Computed values

According to DD-r2SCANH, As substituting for P in PbBiPO5 [P-1] (1 in 6) has a calculated widest gap near the Fermi level of 5.667 eV and a calculated gap between filled and empty levels of 5.667 eV.